{"formula": "gaseous Cl2", "case": "N₂ bath gas at 100 Pa, reactant at 10 Pa", "xc": "unimolecular rate theory on r2SCAN-D4//PBE0-D3(BJ)", "remark": "the same calculation in ωB97M-V missed its lab check on main-group rates", "lg(k_upper / s⁻¹) at 100 °C, one-step unimolecular decomposition, sum over channels": -26.4, "lg(k_upper / s⁻¹) at 200 °C, one-step unimolecular decomposition, sum over channels": -19.4, "lg(k_upper / s⁻¹) at 300 °C, one-step unimolecular decomposition, sum over channels": -14.9, "lg(k_upper / s⁻¹) at 400 °C, one-step unimolecular decomposition, sum over channels": -11.7}
{"formula": "a-InGaZnO₄ at a low density of 4.75 g/cm³", "case": "O atom (bonded to 1 In and 2 Ga; 3.82 Å from the defect) at an O vacancy holding one H (charge -1; as H on metal; the missing O was bonded to 2 In and 1 Zn; nearest metals Zn at 1.8 Å, In at 2.3 Å, In at 2.3 Å, Ga at 3.2 Å and Ga at 3.7 Å)", "xc": "DFT-r2SCAN", "remark": "such values missed their lab check; a learned potential made the glass; metals trap two of the electrons, and in HSE06 such forms are almost never as stable as charge +1", "C_Q (e²qQ/h) of ¹⁷O [MHz]": 5.50, "EFG asymmetry parameter η": 0.57}
{"formula": "AlN(10-10), with one OH on each top Al and one H on each top N", "case": "surface Al atom (bonded to O and 3 N; 1.6 Å below the surface's top heavy atom; one of 6 alike)", "xc": "PBEsol ΔSCF on r2SCAN+rVV10 geometries", "remark": "its lab check passed, but had no case like this; the surface is metastable, as it has a lower form; its calibration, in a metal, may not carry over", "vacuum-referenced Al 2p3/2 core-level binding energy calibrated against one experimental peak [eV]": 78.29}
{"formula": "layered hexagonal phase of AlN containing magnesium at 25% and zirconium at 25% of the cation sites, constrained to stay flat", "case": "fully relaxed, single Al₂₄Mg₁₂Zr₁₂N₄₈ SQS", "xc": "HSE06 on r2SCAN+rVV10 geometries", "remark": "not checked against measurements", "total energy relative to the wurtzite structure [meV per formula unit]": 39.8}